Calculated properties

We ran r2SCAN+SOC on trigonal LuLi3As2 (#164) and found that its hole mass (harmonic mean over directions) is 0.263 m_e.
When tetragonal Al2Fe5Cr (#139) (-1.2% axial strain in the [001] direction) is calculated with DFT (PBEsol), the energy relative to the unstrained cell is 0.907 meV/atom and the uniaxial stress, positive in tension is -2.395 GPa.
We ran SevenNet-0 (machine-learned potential) on monoclinic Pb2Ge4SeTe5 (#12) and found that its energy of formation is -0.22 eV/atom.
When rhombohedral magnesium aluminate (#160) is calculated with hybrid DFT (HSE06), the mean electron mass is 0.42 m_e.
When YPtP (P-6m2) is calculated with DFT (PBEsol), the volume is 18.5 Å³/atom.
When rhombohedral HfSrF6 (#148) is calculated with DFT (PBEsol), the density is 3.722 g/cm³, the mean distance to the nearest neighbour is 2.043 Å, the lattice constant a is 6.211 Å, the lattice constant c is 15.23 Å and the mean distance from the Hf site to its 6 nearest neighbours is 1.992 Å.
We ran DFT (r2SCAN) on rhombohedral Al3RhCd2 (#166) (at 10 GPa) and found that its lattice constant a is 5.214 Å, its lattice constant c is 11.97 Å, its density is 7.223 g/cm³, its mean distance to the nearest neighbour is 2.634 Å and its mean distance from the Cd site to its 16 nearest neighbours is 3.027 Å.
When trigonal Rh2CaS6 (#162) is calculated with DFT (PBEsol), the energy of formation is -0.63 eV/atom.